Calculated properties

trigonal CaI2(0001) on top of chalcopyrite CuBS2(101) was studied in r2SCAN+rVV10, where its work per unit area to separate the interface into two free surfaces equals 0.247 J m⁻², its smallest cross-interface atomic separation equals 2.83 Å and its interface dipole potential equals -0.556 eV.
a film of RuAl(110) on MgO(001) (rock salt type) was studied in r2SCAN+rVV10, where its separation between the metal and substrate slabs equals 2.59 Å.